Computed values

According to r²SCAN+rVV10, Hf2ZrCo3Zn3In3 in Imm2 has a volume of 15.8 Å³/atom.
At the r²SCAN level, GaMn2W in No. 225 shows a formation energy of -0.01 eV/atom.
According to r²SCAN+rVV10, Hg3MgS4 in No. 215 has a hole mass (harmonic mean over directions) of 0.261 m_e.
At the GGA-PBEsol level, Cd2Cu4S3Se3 in No. 156 shows a volume of 20.4 Å³/atom.
At the r²SCAN+SOC level, Ti4TaV3Mn2 in Amm2 (+1% uniaxial strain along [100]) shows a calculated band gap of 0.00 eV.
At the GGA-PBEsol level, MnZn12 in No. 204 shows a lowest optical phonon at the zone centre (negative if imaginary) of 62.19 cm⁻¹.
According to HSE06, Ba3Bi2Ca3H3Sb in No. 155 has a calculated smallest direct gap of 1.228 eV.
At the PET-OMAD-S (machine-learned potential) level, GaGe3Hf2 in No. 166 shows a lowest optical phonon at the zone centre (negative if imaginary) of -103.7 cm⁻¹.
According to PBEsol+D3, Al4P2AsSb in I-4 (remark: doubtful: it includes the strain energy of another functional's geometry) has a formation energy of -0.39 eV/atom.
At the r²SCAN level, magnesium selenate in No. 82 (+0.75% equibiaxial strain in (001)) shows a strain normal to the (001) plane of -0.855 %.
At the TM level, Hf2N4NbTi in No. 10 shows a formation energy of -1.68 eV/atom.
According to GGA-PBEsol, Cs2F6K3Li in No. 5 has a volume of 20.3 Å³/atom.